Simulation summary

crystal & case & functional & remark & length of the new Ge-Br bond in the product [Å] \\
\hline
germanium (100) surface in the 2×1 reconstruction with one bromine atom at each end of every dimer & etch step (*Ge)GeBr3 → *GeBr + GeBr2(g) (GeBr2 leaving; once the site has reacted with 2 Br2), A$_{cell}$ = 1.28 nm² & r²SCAN+rVV10 & includes the strain of a crowded layer; may include the relief of strain in an etched pit; other bonds change too & 2.52 \\